Computed values

[PBEsol] zinc-blende CdTe [F-43m], -1.5% biaxial strain in the (001) plane: mean in-plane stress σ∥ (positive = tensile) = -0.618 GPa
[LDA] W₂RbO₆ [Fd3̄m, No. 227], -1.6% biaxial strain in the (001) plane: mean in-plane stress σ∥ (positive = tensile) = -4.033 GPa
[PBEsol] tellurium (Te) [Pm3̄m, No. 221], -3.6% biaxial strain in the (001) plane: mean in-plane stress σ∥ (positive = tensile) = -4.515 GPa
[PBEsol] In₃Au₂Pd [Cmmm, No. 65], -1% biaxial strain in the (100) plane: mean in-plane stress σ∥ (positive = tensile) = -1.188 GPa
[PBEsol] CdZn4O5 [Cm], +1.6% biaxial strain in the (001) plane, other dimensions held: mean in-plane stress σ∥ (positive = tensile) = 4.364 GPa
[LDA] NiRu [R3̄m, No. 166], -1.6% biaxial strain in the (0001) plane (remark: doubtful): mean in-plane stress σ∥ (positive = tensile) = -11.70 GPa
[PBEsol] SnHf3O8 [P3m1], -2% biaxial strain in the (10-10) plane: mean in-plane stress σ∥ (positive = tensile) = -1.326 GPa
[PBEsol] GeSi₂ [C2/m, No. 12], -4.5% biaxial strain in the (001) plane, other dimensions held: mean in-plane stress σ∥ (positive = tensile) = -11.99 GPa
[PBEsol] TiHfSr₂O₆ [I4/m, No. 87], +2.4% biaxial strain in the (001) plane: mean in-plane stress σ∥ (positive = tensile) = 7.092 GPa
[PBE] GeSi₂O₆ [C222, No. 21], +1.6% biaxial strain in the (001) plane: mean in-plane stress σ∥ (positive = tensile) = 1.534 GPa
[r²SCAN] FeHfSr₂O₆ [Fm3̄m, No. 225], +1.6% biaxial strain in the (001) plane, other dimensions held: mean in-plane stress σ∥ (positive = tensile) = -0.476 GPa
[PBEsol] Al₂InN₃ [Cm, No. 8], +3% biaxial strain in the (010) plane, other dimensions held: mean in-plane stress σ∥ (positive = tensile) = 11.31 GPa
[PBE] InAl₂Ni [P2/m, No. 10], -1.2% biaxial strain in the (001) plane: mean in-plane stress σ∥ (positive = tensile) = -1.345 GPa
[revPBE] half-Heusler titanium cobalt antimonide, -3% biaxial strain in the (111) plane, other dimensions held (remark: doubtful): mean in-plane stress σ∥ (positive = tensile) = -10.87 GPa
[LDA] zirconium titanate (ZrTiO₄) [Cmmm, No. 65], +3.6% biaxial strain in the (001) plane: mean in-plane stress σ∥ (positive = tensile) = 12.09 GPa
[rev-vdW-DF2] Mo₃WTe₈ [Imm2, No. 44], +1% biaxial strain in the (010) plane: mean in-plane stress σ∥ (positive = tensile) = 1.453 GPa
[r2SCAN+D3(BJ)] SnF₂Br₂ [Cmmm, No. 65], +2.4% biaxial strain in the (010) plane, other dimensions held: mean in-plane stress σ∥ (positive = tensile) = 2.633 GPa
[PBE] SrPbHf2O6 [Pmm2], +3% biaxial strain in the (001) plane, other dimensions held: mean in-plane stress σ∥ (positive = tensile) = 9.101 GPa
[PBE] K2NaCl3 [P-3m1], +2.4% biaxial strain in the (0001) plane, other dimensions held: mean in-plane stress σ∥ (positive = tensile) = 0.904 GPa
[PBE] ZrNbTi2O8 [C222], +2.4% biaxial strain in the (010) plane, other dimensions held: mean in-plane stress σ∥ (positive = tensile) = 9.047 GPa
[PBE] Zn₂CdO₃ [P3m1, No. 156], +2% biaxial strain in the (0001) plane, other dimensions held: mean in-plane stress σ∥ (positive = tensile) = 4.380 GPa
[LDA] SnSi₄C₅ [R3m, No. 160], +2% biaxial strain in the (10-10) plane: mean in-plane stress σ∥ (positive = tensile) = 9.215 GPa
[PBE] Hg2Nb2O7 [Fd-3m], +1% biaxial strain in the (001) plane: mean in-plane stress σ∥ (positive = tensile) = 2.434 GPa
[PBEsol] SnGe₃Si₁₂ [Cm, No. 8], +2.4% biaxial strain in the (100) plane, other dimensions held: mean in-plane stress σ∥ (positive = tensile) = 4.392 GPa